DFT results

Calculations on a Ga atom (neighbours O at 1.84, 1.86, 1.88 and 1.88 Å; nearest metal In at 3.06 Å; 2.42 Å from the defect) at an O vacancy holding two H (charge +1; as two H on metals; the missing O was bonded to 2 In, 1 Ga and 1 Zn; nearest metals Ga at 1.7 Å, Zn at 2.0 Å, In at 2.6 Å, In at 2.9 Å and Ga at 3.1 Å) in InGaZnO4 in a low-density amorphous state at 5.53 g/cm³ with HSE06 on r2SCAN geometries (remark: a learned potential made the glass; the structure isn't a minimum in HSE06; this form is never the stable one in HSE06) yield a Ns↑ − Ns↓ in the atom's PAW sphere of -0.003 electrons, a p-projected spin density integrated over the atomic PAW sphere of -0.005 electrons and a d contribution to the atomic spin moment inside the PAW sphere of 0.000 electrons.